tetragonal BeHg4Te5 [#82] | r2SCAN+rVV10 | E_form: -0.21 eV atom⁻¹
triclinic Hg2Mo2O7 [#2] | PBEsol | calculated E_gap: 2.12 eV
trigonal F6SiTl2 [#164] | r2SCAN+rVV10 | calculated E_gap: 5.54 eV
Fe7Ru2Si9 [P-3m1], element: Fe | r2SCAN | range of ⁵⁷Fe Mössbauer isomer shifts across sites: 0.08 mm/s | ΔE_Q(⁵⁷Fe): 0.10 mm/s
tetragonal CsIn2NaTe4 [#124] | r2SCAN+rVV10 | B_0: 21 GPa
Be5C2N6 [C222] | HSE06 | E_form: -0.32 eV atom⁻¹
MgPo [P63mc] | r2SCAN+rVV10 | G-modulus: 11 GPa | E: 29 GPa
cubic Hg3In2 [#220] | r2SCAN | ω_p,mid/ω_p,max (principal values): 1 | fraction of incident solar radiation absorbed by a flat surface: 21 % | visible light transmittance of a film 10 nm thick: 20 % | plasmonic quality factor −ε_1/ε_2 at 633 nm: 1.09 | spectral reflectance at 633 nm: 77 % | 633 nm reflectivity contrast between light polarizations: 0 points
rhombohedral MgO8Sc5 [#166] | r2SCAN | r2SCAN electron-phonon resistivity at 300 K in the lowest-resistivity direction: 72.27 uOhm cm | ratio of the largest to the smallest principal resistivity calculated with r2SCAN: 1.03 | electrical resistivity due to phonon scattering at 77 K, calculated with Ziman's formula and the r2SCAN functional: 4.37 uOhm cm | r2SCAN relative temperature coefficient of the electron-phonon resistivity, d(ln ρ)/dT, at 300 K: 0.462 % per K | Drude relaxation time at 300 K (r2SCAN): 12.6 fs | r2SCAN plasma frequency: 2.30 eV
orthorhombic BaBeC2N4 [#62] | G0W0 with the Bethe-Salpeter equation (from r2SCAN) | calculated optical gap E_opt from G_0W_0 plus the Bethe-Salpeter equation: 5.22 eV | lowest G₀W₀-BSE excitation energy at Q = 0: 5.24 eV | calculated electron–hole binding energy counted in the optical gap E_opt: 1.05 eV
tetragonal AsGeZr(001) [#129] | r2SCAN | workfunction: 5.09 eV
beta-Bi2Rh | optB86b-vdW | D_calc: 11.31 g/cc | formation energy ΔE_cp relative to the most competing phases: -56 meV per atom | density of states at the Fermi level: 0.24 per eV per atom; vs measured: Bi2Rh (α, P21/c): density 11.86 g/cm³ (pycnometric)
AlC2N [R3m], temperature: 300, grain: 20 | Boltzmann equation in r2SCAN | Tr(κ_L)/3 at 300 K from DFT (r2SCAN) and the Boltzmann transport equation: 121.74 W m-1 K-1 | 300 K lattice thermal conductivity (LTC) in the lowest-κ direction from r2SCAN Boltzmann transport calculations: 108.15 W m-1 K-1 | max/min LTC anisotropy at 300 K (DFT-r2SCAN + BTE): 1.19 | average phonon linewidth-to-frequency ratio at 300 K from the Boltzmann transport equation with r2SCAN: 0.36 % | relative coherence contribution to the lattice thermal conductivity at 300 K (BTE, r2SCAN): 0.17 % | average lattice thermal conductivity at 300 K for a grain size of 20 nm (r2SCAN): 28.9 W m-1 K-1
double perovskite MgMoO6Sr2 [#87] | r2SCAN+U | D_calc: 5.28 g/cc | formation energy ΔE_cp relative to the most competing phases: -35 meV per atom
orthorhombic Pd9Zn10 [#71] | r2SCAN | D_calc: 10.12 g/cc | formation energy ΔE_cp relative to the most competing phases: 7 meV per atom | cohesive energy of the solid: 3.28 eV atom⁻¹ | density of states at the Fermi level: 0.22 per eV per atom
Ga4HfSe6 [R-3m] | Meep, on r2SCAN+D4 with the gap of HSE06 | WGP extinction ratio at 248 nm: 50.1 dB | transmission of the wire grid at 248 nm: 29 %
tetragonal AsGaHf2Ni2 [#122] | r2SCAN with the gap of HSE06, with independent particles | k_film(365 nm): 2.37 | 365 nm refractive index (RI) of the film: 3.93
trigonal BaCu2SnTe4 [#152], temperature: 300 | r2SCAN+rVV10 | phonon thermal conductivity along the c axis at 300 K from r2SCAN Boltzmann transport calculations: 0.76 W m-1 K-1
tetragonal Ca2MgSiTe [#129] | HSE06 | mean atomic volume: 27.1 Å³/atom
orthorhombic AsIn3P2 [#44] | r2SCAN | E_form: -0.38 eV atom⁻¹
tetragonal Bi2CaZn [#139] | r2SCAN+rVV10 | B_0: 42 GPa
monoclinic BeCuGaSe3 [#8] | strained cells' levels (r2SCAN, without spin-orbit coupling) | CBM deformation potential E_def: 6.1 eV
orthorhombic AlLaN2 [#19] | r2SCAN | D_calc: 5.47 g/cc | cohesive energy of the solid: 5.78 eV atom⁻¹
hexagonal Li2N2W [#194], temperature: 300 | Boltzmann equation in PET-MAD, on a structure that the potential relaxed and DFT didn't | mean lattice thermal conductivity κ_L at 300 K (BTE, machine learning potential): 63.12 W m-1 K-1 | κ_ph at 300 K along the most thermally conductive direction, from the BTE using a machine learning potential (MLP): 88.07 W m-1 K-1 | MLIP-BTE phonon thermal conductivity at 300 K, minimised over all directions: 13.21 W m-1 K-1 | ratio of κ_L along the most conductive direction to that along the least conductive at 300 K (Boltzmann transport, ML interatomic potential): 6.67 | average isotopically pure lattice thermal conductivity at 300 K (BTE, machine-learning potential): 66.71 W m-1 K-1 | mean ratio of phonon linewidth to phonon frequency at 300 K from the Boltzmann equation with MLIP force constants: 0.32 %
C40 Si2Ta(11-21) | r2SCAN | specific surface energy: 2.10 J/m2
orthorhombic AlPTe2Zn2 [#36] | r2SCAN | B_0: 59 GPa
cubic BeS4Zn3(331) [#215] | r2SCAN | specific surface energy: 0.77 J/m2
monoclinic Cu3Mg2O6Ta [#12] | r2SCAN+U | D_calc: 6.05 g/cc
monoclinic B2Fe3Ni3 [#4] | r2SCAN+DMFT at 600 K with a fixed double counting, paramagnetic, with an assumed rate for phonons | DMFT resistivity in the paramagnetic state at 600 K: 134 uOhm cm | DMFT thermopower in the paramagnetic state at 600 K: -6 uV/K
monoclinic ordered Sn0.5Si0.5Te [#8] | r2SCAN | magnetic moment per atom: 0.00 Bohr magnetons per atom
cubic GaLiPtZr [#216] | HSE06 | calculated E_gap: 1.82 eV
trigonal BaP4SrZn4 [#164] | r2SCANh | E_form: -0.84 eV atom⁻¹